Computed values

formula, space group, theory, result
RhSbF6, Fm-3m, r2SCAN, average Bader volume per Rh atom 12.5 Å3; average Bader volume per Sb atom 14.4 Å3; average Bader volume per F atom 16.0 Å3
Mg2NiGe2, C2/m, r2SCAN, Im ε_inter at ħω = 0.5 eV 43; Im ε_inter at ħω = 0.75 eV 26; Im ε_inter at ħω = 1 eV 17; Im ε_inter at ħω = 1.25 eV 16; Im ε_inter at ħω = 1.5 eV 13; Im ε_inter at ħω = 2 eV 19
Ca2Au3Ga, Pmm2, r2SCAN, volume per atom 22.3 Å3/atom
Tb8CrTe13Cl, Cmc21, r²SCAN+rVV10, average Bader charge of Tb 1.75 e; average Bader charge of Cr 1.04 e; average Bader charge of Te -1.10 e; average Bader charge of Cl -0.81 e
K2NaPuO5, Immm, r²SCAN+U, maximum sphere-projected spin moment 1.13 μ_B
Ba4Sn3VO12, I4/mmm, r²SCAN+U, volume per atom 13.7 Å3/atom
SrCuSn, P-6m2, r2SCAN, Cu–Sn nearest-neighbor distance 2.64 angstrom; Sr–Cu nearest-neighbor distance 3.42 angstrom
C4H14O6P2Sn, P2_1/c, r²SCAN+rVV10, C11 36.3 GPa; C12 10.2 GPa; C13 12.6 GPa; C22 22.2 GPa; C23 7.4 GPa; C33 18.2 GPa